Calculations on hexagonal Zr$_6$RuSb$_2$ (P-62m, No. 189) with r2SCAN meta-GGA yield an electrons per atom (filled shells, Zr 4d) of 3.1, a band centre from the Fermi level (filled shells, Zr 4d) of -1.75 eV, an electrons per atom (filled shells, Ru 4d) of 7.3, a band centre from the Fermi level (filled shells, Ru 4d) of -2.59 eV, an electrons per atom (filled shells, Sb 5s) of 1.5 and a band centre from the Fermi level (filled shells, Sb 5s) of -10.20 eV.
Calculations on monoclinic Ba$_3$AuAs (C2/m, No. 12) with r²SCAN+rVV10 yield an electrons per atom (filled shells, Ba 5p) of 6.0, a band centre from the Fermi level (filled shells, Ba 5p) of -14.39 eV, an electrons per atom (filled shells, Au 5d) of 9.9, a band centre from the Fermi level (filled shells, Au 5d) of -4.62 eV, an electrons per atom (filled shells, As 4s) of 1.8 and a band centre from the Fermi level (filled shells, As 4s) of -9.97 eV.
Calculations on monoclinic CaAg$_2$InF$_8$ (P2/m, No. 10) with r2SCAN meta-GGA yield an electrons per atom (filled shells, F 2p) of 5.7 and a band centre from the Fermi level (filled shells, F 2p) of -3.80 eV.
Calculations on YPSe2S2 (P-1) with r²SCAN+rVV10 yield an electrons per atom (filled shells, Y 4d) of 1.7, an electrons per atom (filled shells, P 3p) of 2.9, an electrons per atom (filled shells, Se 4p) of 4.5, a band centre from the valence band top (filled shells, Se 4p) of -1.98 eV, an electrons per atom (filled shells, S 3p) of 4.5 and a band centre from the valence band top (filled shells, S 3p) of -2.38 eV.
Calculations on NiPtGa (P63/mmc) with r2SCAN meta-GGA yield an electrons per atom (filled shells, Ga 4p) of 2.4 and a band centre from the Fermi level (filled shells, Ga 4p) of -4.41 eV.
Calculations on monoclinic OsAsTe (P2$_1$/c, No. 14) with r2SCAN meta-GGA yield an electrons per atom (filled shells, Os 5d) of 7.1, a band centre from the valence band top (filled shells, Os 5d) of -2.35 eV, an electrons per atom (filled shells, As 4s) of 1.7, a band centre from the valence band top (filled shells, As 4s) of -11.14 eV, an electrons per atom (filled shells, As 4p) of 3.4 and a band centre from the valence band top (filled shells, As 4p) of -3.61 eV.
With r²SCAN+U, we obtain for orthorhombic CaZnCo$_2$F$_8$ (Cmmm, No. 65) an electrons per atom (filled shells, Zn 3d) of 10, a band centre from the valence band top (filled shells, Zn 3d) of -4.08 eV, an electrons per atom (filled shells, Co 3d) of 7.1, a band centre from the valence band top (filled shells, Co 3d) of -2.11 eV, an electrons per atom (filled shells, F 2p) of 5.8 and a band centre from the valence band top (filled shells, F 2p) of -3.83 eV.
Calculations on CrPd5As (P4/mmm) with r2SCAN meta-GGA yield an electrons per atom (filled shells, Cr 3d) of 4.8, a band centre from the Fermi level (filled shells, Cr 3d) of -1.61 eV, an electrons per atom (filled shells, Pd 4d) of 9.3, a band centre from the Fermi level (filled shells, Pd 4d) of -3.04 eV, an electrons per atom (filled shells, As 4s) of 1.6 and a band centre from the Fermi level (filled shells, As 4s) of -12.30 eV.
Calculations on monoclinic PtAu$_2$Sn$_2$Sb$_2$ (C2/m, No. 12) with r2SCAN meta-GGA yield an electrons per atom (filled shells, Sn 5p) of 2.5, a band centre from the Fermi level (filled shells, Sn 5p) of -3.63 eV, an electrons per atom (filled shells, Sb 5s) of 1.8, a band centre from the Fermi level (filled shells, Sb 5s) of -9.58 eV, an electrons per atom (filled shells, Sb 5p) of 3.4 and a band centre from the Fermi level (filled shells, Sb 5p) of -3.55 eV.
Calculations on PdAu5Ga4 (C2/m) with r2SCAN meta-GGA yield an electrons per atom (filled shells, Pd 4d) of 9.3, a band centre from the Fermi level (filled shells, Pd 4d) of -3.73 eV, an electrons per atom (filled shells, Au 5d) of 9.6, a band centre from the Fermi level (filled shells, Au 5d) of -4.84 eV, an electrons per atom (filled shells, Ga 4s) of 1.3 and a band centre from the Fermi level (filled shells, Ga 4s) of -6.44 eV.
With r2SCAN meta-GGA, we obtain for monoclinic PdAuZn (Cm, No. 8) an electrons per atom (filled shells, Pd 4d) of 9.5, a band centre from the Fermi level (filled shells, Pd 4d) of -2.87 eV, an electrons per atom (filled shells, Au 5d) of 9.8, a band centre from the Fermi level (filled shells, Au 5d) of -4.80 eV, an electrons per atom (filled shells, Zn 3d) of 10 and a band centre from the Fermi level (filled shells, Zn 3d) of -7.50 eV.
With r²SCAN+U+rVV10, we obtain for cubic Cs$_2$RbVCl$_6$ (Fm-3m, No. 225) an electrons per atom (filled shells, Cl 3p) of 5.6 and a band centre from the valence band top (filled shells, Cl 3p) of -2.14 eV.
Calculations on tetragonal Y$_3$Pd$_{12}$Ga (P4/mmm, No. 123) with r2SCAN meta-GGA yield an electrons per atom (filled shells, Ga 4p) of 1.9 and a band centre from the Fermi level (filled shells, Ga 4p) of -3.90 eV.
Calculations on trigonal Ti$_{10}$CuSn$_6$ (P-31m, No. 162) with r2SCAN meta-GGA yield an electrons per atom (filled shells, Ti 3d) of 3.0, a band centre from the Fermi level (filled shells, Ti 3d) of -1.40 eV, an electrons per atom (filled shells, Cu 3d) of 9.6, a band centre from the Fermi level (filled shells, Cu 3d) of -3.44 eV, an electrons per atom (filled shells, Sn 5s) of 1.4 and a band centre from the Fermi level (filled shells, Sn 5s) of -7.99 eV.
Calculations on orthorhombic Sr$_2$YCu$_2$MnO$_7$ (Ima2, No. 46) with r²SCAN+U yield an electrons per atom (filled shells, O 2p) of 5.2 and a band centre from the valence band top (filled shells, O 2p) of -2.87 eV.
Calculations on monoclinic C$_9$H$_{18}$N$_2$O$_3$S (P2$_1$, No. 4) with r²SCAN+rVV10 yield an electrons per atom (filled shells, C 2p) of 3.0, a band centre from the valence band top (filled shells, C 2p) of -4.36 eV, an electrons per atom (filled shells, H 1s) of 0.7, a band centre from the valence band top (filled shells, H 1s) of -4.84 eV, an electrons per atom (filled shells, O 2p) of 4.8 and a band centre from the valence band top (filled shells, O 2p) of -2.92 eV.
Calculations on cubic HfTaCr$_4$ (F-43m, No. 216) with r2SCAN meta-GGA yield an electrons per atom (filled shells, Hf 5d) of 3.0, a band centre from the Fermi level (filled shells, Hf 5d) of -2.19 eV, an electrons per atom (filled shells, Ta 5d) of 3.9, a band centre from the Fermi level (filled shells, Ta 5d) of -2.16 eV, an electrons per atom (filled shells, Cr 3d) of 5.2 and a band centre from the Fermi level (filled shells, Cr 3d) of -1.95 eV.
With r2SCAN meta-GGA, we obtain for monoclinic K$_2$Bi(CO$_3$)(PO$_4$) (P2$_1$/m, No. 11) an electrons per atom (filled shells, C 2p) of 1.4, a band centre from the valence band top (filled shells, C 2p) of -5.85 eV, an electrons per atom (filled shells, P 3p) of 1.1, a band centre from the valence band top (filled shells, P 3p) of -4.84 eV, an electrons per atom (filled shells, O 2p) of 5.0 and a band centre from the valence band top (filled shells, O 2p) of -2.85 eV.
With r2SCAN meta-GGA, we obtain for rhombohedral sodium dizirconium tris(phosphate) (R-3c, No. 167) an electrons per atom (filled shells, Zr 4d) of 1.7, a band centre from the valence band top (filled shells, Zr 4d) of -3.98 eV, an electrons per atom (filled shells, P 3p) of 1.0, a band centre from the valence band top (filled shells, P 3p) of -5.09 eV, an electrons per atom (filled shells, O 2p) of 5.0 and a band centre from the valence band top (filled shells, O 2p) of -2.75 eV.
Calculations on tetragonal LaIr$_2$P$_2$ (I4/mmm, No. 139) with r2SCAN meta-GGA yield an electrons per atom (filled shells, P 3p) of 3.4 and a band centre from the Fermi level (filled shells, P 3p) of -4.77 eV.
Calculations on CdMn2TiO6 (R3) with r²SCAN+U yield an electrons per atom (filled shells, O 2p) of 5.1 and a band centre from the valence band top (filled shells, O 2p) of -3.77 eV.
With r2SCAN meta-GGA, we obtain for rhombohedral silver indium disulfide (R3m, No. 160) an electrons per atom (filled shells, Ag 4d) of 9.9, a band centre from the valence band top (filled shells, Ag 4d) of -2.91 eV, an electrons per atom (filled shells, In 5s) of 0.9, a band centre from the valence band top (filled shells, In 5s) of -6.08 eV, an electrons per atom (filled shells, In 5p) of 1.6 and an electrons per atom (filled shells, S 3p) of 4.8.
Calculations on trigonal BiInSnCl$_6$ (P-31c, No. 163) with r²SCAN+rVV10 yield an electrons per atom (filled shells, Bi 6s) of 2.0, a band centre from the valence band top (filled shells, Bi 6s) of -10.29 eV, an electrons per atom (filled shells, Bi 6p) of 1.8, an electrons per atom (filled shells, In 5s) of 1.9, a band centre from the valence band top (filled shells, In 5s) of -2.28 eV and an electrons per atom (filled shells, In 5p) of 0.7.
With r²SCAN+U, we obtain for Sr2MnSbO6 (I4/m) an electrons per atom (filled shells, Mn 3d) of 4.9, a band centre from the valence band top (filled shells, Mn 3d) of -3.95 eV, an electrons per atom (filled shells, Sb 5s) of 0.7, a band centre from the valence band top (filled shells, Sb 5s) of -8.99 eV, an electrons per atom (filled shells, Sb 5p) of 1.0 and a band centre from the valence band top (filled shells, Sb 5p) of -5.69 eV.
Calculations on triclinic Hg$_2$CdMnO$_6$ (P-1, No. 2) with r²SCAN+U yield an electrons per atom (filled shells, O 2p) of 4.9 and a band centre from the valence band top (filled shells, O 2p) of -3.36 eV.
With r2SCAN meta-GGA, we obtain for orthorhombic V$_7$Ga$_3$H$_2$ (Cmmm, No. 65) an electrons per atom (filled shells, H 1s) of 1.1 and a band centre from the Fermi level (filled shells, H 1s) of -7.71 eV.
Calculations on tetragonal Ca$_2$Ir$_5$InB$_2$ (P4/mbm, No. 127) with r2SCAN meta-GGA yield an electrons per atom (filled shells, B 2p) of 2.6 and a band centre from the Fermi level (filled shells, B 2p) of -4.73 eV.
With r2SCAN meta-GGA, we obtain for Na2EuIO6 (P21/c) an electrons per atom (filled shells, O 2p) of 5.0 and a band centre from the valence band top (filled shells, O 2p) of -2.36 eV.
Calculations on hexagonal Pd$_6$Ge$_2$P (P-62m, No. 189) with r2SCAN meta-GGA yield an electrons per atom (filled shells, P 3p) of 3.5 and a band centre from the Fermi level (filled shells, P 3p) of -5.79 eV.
With r2SCAN meta-GGA, we obtain for TaPt6Ag (P4/mmm) an electrons per atom (filled shells, Ta 5d) of 3.7, a band centre from the Fermi level (filled shells, Ta 5d) of -4.02 eV, an electrons per atom (filled shells, Pt 5d) of 9.0, a band centre from the Fermi level (filled shells, Pt 5d) of -3.47 eV, an electrons per atom (filled shells, Ag 4d) of 9.8 and a band centre from the Fermi level (filled shells, Ag 4d) of -4.27 eV.
With r2SCAN meta-GGA, we obtain for SrCuAuSi2 (I-4m2) an electrons per atom (filled shells, Cu 3d) of 9.7, a band centre from the Fermi level (filled shells, Cu 3d) of -3.19 eV, an electrons per atom (filled shells, Au 5d) of 9.6, a band centre from the Fermi level (filled shells, Au 5d) of -5.53 eV, an electrons per atom (filled shells, Si 3p) of 3.4 and a band centre from the Fermi level (filled shells, Si 3p) of -3.20 eV.
Calculations on tetragonal Li$_2$SrSiS$_4$ (I-42m, No. 121) with r2SCAN meta-GGA yield an electrons per atom (filled shells, Si 3p) of 2.2, an electrons per atom (filled shells, S 3p) of 5.0 and a band centre from the valence band top (filled shells, S 3p) of -2.04 eV.